Simulation summary

- Pd2CuIn [P3m1]: PET-MAD-S 1.6 (machine-learned potential) second-order elastic constant C44 52.97 GPa, Poisson's ratio (Voigt–Reuss–Hill average) 0.368, aggregate compressional wave velocity VP 4.095 km s⁻¹, transverse wave speed cT in a polycrystalline solid 1.871 km s⁻¹, elastic-constant Debye temperature TD 249.4 K